Simulation summary

| formula | theory | remark | result |
|---|---|---|---|
| amorphous Si₀.₅B₀.₄Al₀.₁O₁.₇₅ | r2SCAN+rVV10 | a learned potential made the glass | dens. 2.120 g/cc; Young modulus 48.1 GPa; ⟨CN_cation⟩ 3.60; mean bond length ⟨d⟩ 1.547 Å; formation energy E_f -2.81 eV atom⁻¹ |
| amorphous Si₀.₅₁K₀.₂₈P₀.₁₆Li₀.₀₅O₁.₅₈ | r²SCAN | a learned potential made the glass | εs 5.54 |
| amorphous Se₀.₄₈As₀.₄Te₀.₁₂ | r2SCAN+D3 | a learned potential made the glass | computed gap without tail states 1.48 eV |
| amorphous Co₀.₇₇Si₀.₁₃P₀.₁ | r²SCAN | a learned potential made the glass | dens. 7.920 g/cc; mean coordination number 12.1; mean bond length ⟨d⟩ 2.487 Å; formation energy E_f -0.115 eV atom⁻¹ |
| amorphous Ge50As20Te30 | r2SCAN with HSE06's shift | a learned potential made the glass | real part of the refractive index at 1550 nm 4.896 |
| amorphous W71B29 | r²SCAN | a learned potential made the glass | dens. 16.70 g/cc; mean coordination number 12.0; mean bond length ⟨d⟩ 2.674 Å; formation energy E_f 0.108 eV atom⁻¹ |
| amorphous S₀.₅Sb₀.₃₁Se₀.₁₂Ge₀.₀₇ | r2SCAN with HSE06's shift | a learned potential made the glass; this method failed a lab check: Tauc gap, between like materials | computed E_Tauc 2.01 eV |
| amorphous Zn₀.₆₉Ga₀.₁₉Sn₀.₁₂O₁.₂₂ | r2SCAN with HSE06's shift | a learned potential made the glass | real part of the refractive index at 633 nm 2.034 |
| amorphous silicon lanthanum boron oxynitride (La/(Si+La+B) = 0.31, B/(Si+La+B) = 0.17, N/(N+O) = 0.4) | r²SCAN | a learned potential made the glass | εs 12.6 |
| amorphous Ta37Si35La28 oxynitride with 40% N | HSE | a learned potential made the glass | computed band gap Eg including band-tail states 3.58 eV |
| amorphous Mo71Si24N5 | r²SCAN | a learned potential made the glass | dens. 8.504 g/cc; mean coordination number 12.0; mean bond length ⟨d⟩ 2.783 Å; formation energy E_f -0.0438 eV atom⁻¹ |
| amorphous La₀.₅₁Sc₀.₃₅Lu₀.₁₄O₁.₅ | r²SCAN | a learned potential made the glass | εs 22.4 |
| amorphous Se₀.₉₅Ge₀.₀₅ | r²SCAN | a learned potential made the glass | εs 8.29 |
| amorphous La₀.₈₇Zr₀.₁₃O₁.₅₇ | r2SCAN+rVV10 | a learned potential made the glass | dens. 6.139 g/cc; Young modulus 72.5 GPa; ⟨CN_cation⟩ 6.44; mean bond length ⟨d⟩ 2.419 Å; formation energy E_f -3.67 eV atom⁻¹ |
| amorphous Se₀.₅Te₀.₄₅As₀.₀₅ | r2SCAN+rVV10 | a learned potential made the glass | dens. 5.105 g/cc; Young modulus 16.3 GPa; mean coordination number 2.18; mean bond length ⟨d⟩ 2.598 Å; formation energy E_f 0.0909 eV atom⁻¹ |
| amorphous As40Sb25Se35 | r2SCAN with HSE06's shift | a learned potential made the glass | real part of the refractive index at 1550 nm 3.686 |